We ran HSE on CoGaAlO4 [P4122, #91] and found that its calculated band gap is 4.0 eV.
When SiBPN4 [R3, #146] is calculated with HSE, the calculated band gap is 5.6 eV.
We ran HSE on ScPuBr4 [P-1, #2] and found that its calculated band gap is 0.7 eV.
When Li2AgThCl8 [P-1] is calculated with HSE, the calculated band gap is 1.6 eV.